DFT results

AlH<sub>2</sub>* → AlH* + H* on Al/Cu-terminated η2-CuAl(001) (axes b < c < a) was studied in harmonic transition-state theory on RPBE//rev-vdW-DF2, where its log10(k<sub>1</sub>/s⁻¹), forward step, T = 200 °C equals 7.9, its log10(k<sub>1</sub>/s⁻¹), forward step, T = 300 °C equals 8.9, its log10(k<sub>1</sub>/s⁻¹), forward step, T = 400 °C equals 9.5 and its log10 of the backward rate constant in site⁻¹ s⁻¹ at 300 °C and unit coverages equals 8.7.

Within r²SCAN molecular dynamics, one impact of a neutral 25 eV Xe atom on (100) surface of silicon, initially bare with p(2×2) buckled dimers, after addition of 13.5 fluorine atoms per square nanometer (0° off-normal, 0 K slab, initial line of flight 0.72 Å from F (1.0 Å above z = 0) and 1.81 Å from Si (0.2 Å below), depth z positive into the slab from the outermost host atom) (remark: the total energy wasn't well conserved; one trajectory, not a mean) is found to have an E<sub>kin</sub> of the projectile at 63.8 fs of 8.99 eV, an E<sub>kin</sub> of the projectile at 82.7 fs of 6.31 eV, an E<sub>kin</sub> of the projectile at 191.1 fs of 1.89 eV, an E<sub>kin</sub> of the projectile at 350.1 fs of 0.98 eV, an E<sub>kin</sub> of the projectile at 551.1 fs of 1.72 eV and an E<sub>kin</sub> of the projectile at 698.1 fs of 2.13 eV.